DFT results

| crystal | system | theory | ionization energy [eV] |
|---|---|---|---|
| Sc2Se2Te | sheet | RPBE | 5.59 |